Task: estimate the DD-r²SCAN result for H(i)-N(C) in 4H-SiC (at a cubic (k) C lattice site, total spin moment 0 μB in the +2 charge state and 1 μB in the +1 charge state) (remark: a lower electronic state was found; it has rearranged away from the named sites; one charge is never the lowest (negative U); the pair isn't bound at some charges; from an extrapolated curve; such values missed their lab check).
Answer: relaxation energy in charge state +1, from the equilibrium geometry of charge state +2 1.63 eV

Q: What does DD-r²SCAN give for Na(i)-Pt(Si) in Si-I (N↑ − N↓ equivalent to 0 μB at q = +1 and 1 μB at q = 0) (remark: the spin is unsure; such values missed their lab check)?
A: The relaxation energy in charge state +1, from the equilibrium geometry of charge state 0 is 0.14 eV, the Huang–Rhys factor on the q = +1 potential energy surface, starting from the q = 0 structure is 7.4, the effective vibrational energy ħΩ of the charge +1 state along the +1/0 configuration coordinate is 20 meV, the relaxation energy in charge state 0, from the equilibrium geometry of charge state +1 is 0.14 eV, the Huang–Rhys factor on the q = 0 potential energy surface, starting from the q = +1 structure is 10 and the effective vibrational energy ħΩ of the charge 0 state along the +1/0 configuration coordinate is 13 meV.

Task: estimate the DD-r²SCAN result for an Os(Hf) center in baddeleyite-type HfO2 (net spin moment: 1 μB for charge -3, 0 μB for charge -4, metastable defect configuration for charge -3) (remark: one charge is never the lowest (negative U); such values missed their lab check).
Answer: relaxation energy in charge state -3, from the equilibrium geometry of charge state -4 0.98 eV, Huang–Rhys factor on the q = -3 potential energy surface, starting from the q = -4 structure 25, effective vibrational energy ħΩ of the charge -3 state along the -3/-4 configuration coordinate 32 meV, relaxation energy in charge state -4, from the equilibrium geometry of charge state -3 0.98 eV, Huang–Rhys factor on the q = -4 potential energy surface, starting from the q = -3 structure 24 and effective vibrational energy ħΩ of the charge -4 state along the -3/-4 configuration coordinate 34 meV

Task: estimate the HSE06 result for an Os(Si) center in beta-Si3N4 (N↑ − N↓ equivalent to 0 μB at q = -2 and 1 μB at q = -3) (remark: one charge is never the lowest (negative U); the spin is unsure; such values missed their lab check).
Answer: relaxation energy in charge state -2, from the equilibrium geometry of charge state -3 1.23 eV, Huang–Rhys factor on the q = -2 potential energy surface, starting from the q = -3 structure 27, effective vibrational energy ħΩ of the charge -2 state along the -2/-3 configuration coordinate 40 meV, relaxation energy in charge state -3, from the equilibrium geometry of charge state -2 0.92 eV, Huang–Rhys factor on the q = -3 potential energy surface, starting from the q = -2 structure 22 and effective vibrational energy ħΩ of the charge -3 state along the -2/-3 configuration coordinate 35 meV

Q: What does HSE06 give for P on O's site in alpha-quartz SiO2 in P3221 (net spin 1 μB at charge +2 and 2 μB at charge +1, in a metastable form at charge +1) (remark: it has rearranged away from the named sites; such values missed their lab check)?
A: The relaxation energy in charge state +2, from the equilibrium geometry of charge state +1 is 1.79 eV and the relaxation energy in charge state +1, from the equilibrium geometry of charge state +2 is 3.27 eV.

Task: estimate the r2SCAN result for an Au(Ga) center in hexagonal GaN (N↑ − N↓ equivalent to 3 μB at q = +1 and 2 μB at q = 0) (remark: such values missed their lab check).
Answer: relaxation energy in charge state +1, from the equilibrium geometry of charge state 0 0.40 eV, Huang–Rhys factor on the q = +1 potential energy surface, starting from the q = 0 structure 16, effective vibrational energy ħΩ of the charge +1 state along the +1/0 configuration coordinate 17 meV, relaxation energy in charge state 0, from the equilibrium geometry of charge state +1 0.39 eV, Huang–Rhys factor on the q = 0 potential energy surface, starting from the q = +1 structure 16 and effective vibrational energy ħΩ of the charge 0 state along the +1/0 configuration coordinate 18 meV

Q: What does HSE06 give for a N(i) center in InGaZnO4 in P2/m (ordered cation arrangement, net magnetization 0 μB (q = +5), 1 μB (q = +4)) (remark: a lower electronic state was found; one charge is never the lowest (negative U); an unsure charge correction; such values missed their lab check)?
A: The relaxation energy in charge state +5, from the equilibrium geometry of charge state +4 is 1.73 eV, the Huang–Rhys factor on the q = +5 potential energy surface, starting from the q = +4 structure is 53, the effective vibrational energy ħΩ of the charge +5 state along the +5/+4 configuration coordinate is 30 meV, the relaxation energy in charge state +4, from the equilibrium geometry of charge state +5 is 1.57 eV, the Huang–Rhys factor on the q = +4 potential energy surface, starting from the q = +5 structure is 46 and the effective vibrational energy ħΩ of the charge +4 state along the +5/+4 configuration coordinate is 31 meV.